First-principles data

When Al6Te2Se3S [P3m1] (-2% biaxial strain in the (0001) plane) is calculated with rev-vdW-DF2, the V/N is 25.7 Å³ per atom. When Nb2Ir3Co3 [P-6m2] is calculated with DFT (PBEsol), the E_f is -0.40 eV atom⁻¹. We ran hybrid DFT (HSE06) on AlGa₄NP₄ [No. 1] (-0.8% biaxial strain in the (001) plane) and found that its a is 5.215 angstrom, its lattice parameter b is 6.368 angstrom, its unit-cell parameter c is 6.451 angstrom, its density ρ is 4.119 g/cm³, its average nearest-neighbor distance is 2.146 angstrom and its shortest P–X distance (X in the first shell) is 2.327 angstrom. We ran hybrid DFT (HSE06) on Ga₂Ti₂O₇ [No. 12] and found that its theoretical smallest valence-to-conduction band gap at the same k-point is 4.948 eV. When CaLiGa₃ [No. 119] (-4.5% uniaxial strain along [100]) is calculated with hybrid DFT (HSE06), the V/N is 19.5 Å³ per atom. When Hg₂Cd₂SeTe₃ [No. 156] is calculated with MACE-MPA-0 (machine-learned potential), the frequency of the lowest Γ-point optical mode (negative values denote imaginary frequencies) is 20.68 cm^-1. We ran DFT (r2SCAN) on IrNi [No. 141] and found that its elastic Debye temperature θ_D is 420.5 K. When C₇H₆N₄Se₃ [No. 2] is calculated with HSE06+D3, the theoretical VBM–CBM gap is 2.53 eV. When MgCu₂GeSe₄ [No. 82] is calculated with DFT (LDA), the theoretical VBM–CBM gap is 0.18 eV. When Li₄CdN₂ [No. 12] (-2.4% biaxial strain in the (0001) plane) is calculated with MN15-L, the theoretical VBM–CBM gap is 0.79 eV. When Ir3Ni3Cd2 [Pmmm] is calculated with DFT (PBEsol), the density of states within about 0.2 eV of the Fermi energy is 1.339 states/eV per atom, the spin polarisation in the vicinity of the Fermi level is -1.10 %, the G_VRH is 68.86 GPa, the Hill Young's modulus E_H is 187.1 GPa, the highest spin moment of any atom is 0.067 Bohr magnetons and the ν_VRH is 0.358. We ran DFT (r2SCAN) on Pt₂CoNi₉ [No. 123] and found that its density ρ is 11.77 g/cm³, its average nearest-neighbor distance is 2.496 angstrom, its a is 3.602 angstrom, its unit-cell parameter c is 10.63 angstrom and its mean bond length between the Pt site and its 12 nearest neighbours is 2.561 angstrom.